Computed values

Calculations on an ordered alloy with Al substituting for 1 of 8 Ti atoms in TiN (titanium mononitride) (space group Fm-3m) (neutral Ti7AlN8 cell of symmetry Fm-3m, in tension along [100], other stresses relaxed) with RPBE yield a true stress at 1% tensile strain of 4.46 GPa, a true stress at 2.5% tensile strain of 10.1 GPa, a true stress at 5% tensile strain of 17.4 GPa, a true stress at 7.5% tensile strain of 22.6 GPa, a true stress at 10% tensile strain of 26.0 GPa and a true stress at 12.5% tensile strain of 27.5 GPa.
With DFT-PBEsol, we obtain for an ordered alloy with Co on 1 of 16 Ru sites in Ru (space group P63/mmc) (neutral Ru15Co cell of symmetry P-6m2, in tension along [0001], other stresses relaxed) (remark: may be of another magnetic state) a true stress at 12.2% tensile strain of 42.3 GPa, a true stress at 12.5% tensile strain of 42.2 GPa, a true stress at 12.8% tensile strain of 42.0 GPa, a true stress at 13.1% tensile strain of 41.8 GPa, a true stress at 13.8% tensile strain of 41.4 GPa and a true stress at 15% tensile strain of 40.4 GPa.